Computed values

According to r²SCAN, SrLu2Pd3 in P4/mmm has an average C_abs/V of a small sphere in water (λ = 700–1350 nm) of 5.5 μm² per μm³ and an average C_abs/V of a small sphere in water (λ = 400–700 nm) of 35.8 μm² per μm³.
At the r²SCAN level, SrRhSi in Pnma, orthorhombic shows an average C_abs/V of a small sphere in water (λ = 700–1350 nm) of 6.6 μm² per μm³ and an average C_abs/V of a small sphere in water (λ = 400–700 nm) of 22.5 μm² per μm³.
According to r²SCAN, LiMgPt in F-43m, cubic has an average C_abs/V of a small sphere in water (λ = 700–1350 nm) of 7.7 μm² per μm³ and an average C_abs/V of a small sphere in water (λ = 400–700 nm) of 25.4 μm² per μm³.
According to r²SCAN, Nb2In7C in R-3m has an average C_abs/V of a small sphere in water (λ = 700–1350 nm) of 2.2 μm² per μm³ and an average C_abs/V of a small sphere in water (λ = 400–700 nm) of 10.4 μm² per μm³.
According to r²SCAN+rVV10, AgGe2SbTe4 in P4/mmm, tetragonal has an average C_abs/V of a small sphere in water (λ = 700–1350 nm) of 1.8 μm² per μm³ and an average C_abs/V of a small sphere in water (λ = 400–700 nm) of 10.4 μm² per μm³.
At the r²SCAN level, Nb6PdHg in Pm-3, cubic (wavelength: 633, thickness: 10) shows an average C_abs/V of a small sphere in water (λ = 700–1350 nm) of 2.9 μm² per μm³ and a ⟨ε2^inter⟩ (λ = 800–2500 nm) of 72.3.
According to r²SCAN+rVV10, CaCuGa in Pnma has an average C_abs/V of a small sphere in water (λ = 700–1350 nm) of 6.0 μm² per μm³ and an average C_abs/V of a small sphere in water (λ = 400–700 nm) of 21.4 μm² per μm³.
At the r²SCAN+rVV10 level, NiAs-type PtSb in P6_3/mmc, hexagonal shows an average C_abs/V of a small sphere in water (λ = 700–1350 nm) of 3.3 μm² per μm³ and an average C_abs/V of a small sphere in water (λ = 400–700 nm) of 21.4 μm² per μm³.
According to r²SCAN, Li2NiSi in R-3m has an average C_abs/V of a small sphere in water (λ = 700–1350 nm) of 7.7 μm² per μm³ and an average C_abs/V of a small sphere in water (λ = 400–700 nm) of 28.9 μm² per μm³.
According to r²SCAN, Ti2NbAu in P4_2/mmc, tetragonal (wavelength: 633, thickness: 10) has an average C_abs/V of a small sphere in water (λ = 700–1350 nm) of 2.6 μm² per μm³ and a ⟨ε2^inter⟩ (λ = 800–2500 nm) of 65.1.
At the r²SCAN level, YNi2Ge2 in I4/mmm, tetragonal shows an average C_abs/V of a small sphere in water (λ = 700–1350 nm) of 8.8 μm² per μm³ and an average C_abs/V of a small sphere in water (λ = 400–700 nm) of 19.7 μm² per μm³.
According to PBEsol, RuPtBe2 in Fm-3m (wavelength: 633, thickness: 10) has an average C_abs/V of a small sphere in water (λ = 700–1350 nm) of 3.6 μm² per μm³ and a ⟨ε2^inter⟩ (λ = 800–2500 nm) of 20.2.
According to PBEsol, VMoRuGa in F-43m, cubic (wavelength: 633, thickness: 10) has an average C_abs/V of a small sphere in water (λ = 700–1350 nm) of 3.4 μm² per μm³ and a ⟨ε2^inter⟩ (λ = 800–2500 nm) of 37.5.
At the r²SCAN level, Sc2Ru6C in Fm-3m, cubic shows an average C_abs/V of a small sphere in water (λ = 700–1350 nm) of 4.0 μm² per μm³ and an average C_abs/V of a small sphere in water (λ = 400–700 nm) of 12.8 μm² per μm³.
According to r²SCAN, ZrVP in Pnma, orthorhombic has an average C_abs/V of a small sphere in water (λ = 700–1350 nm) of 4.9 μm² per μm³ and an average C_abs/V of a small sphere in water (λ = 400–700 nm) of 13.3 μm² per μm³.
According to r²SCAN, YMg2Ni in Cmcm has an average C_abs/V of a small sphere in water (λ = 700–1350 nm) of 3.8 μm² per μm³ and an average C_abs/V of a small sphere in water (λ = 400–700 nm) of 16.7 μm² per μm³.